First-principles data

* MgZnW2O8 (P2, no. 3), (001) plane strained biaxially by +2%: GGA-PBE me* 1.50 m_e
* Mo4FeCoB4 (P4/m, no. 83), +2% (110) biaxial strain, out-of-plane dimension fixed: GGA-PBE average DOS within approximately ±0.2 eV of the Fermi level 0.593 states/eV per atom, spin polarization ratio near the Fermi energy -13.94 %, maximum spin magnetic moment on a single atom 1.920 μB, ΔE vs. the undeformed cell 16.83 meV/atom, mean in-plane stress σ∥ (positive = tensile) 12.77 GPa
* ordered Cd0.5Zn0.5F2 (Cmmm, no. 65), [100] axis strained uniaxially by -2%: GGA-PBEsol static dielectric constant κ 8.4
* NaInTe2 (I4/mcm, no. 140): GGA-PBEsol mh* (harmonic average over directions) 0.456 m_e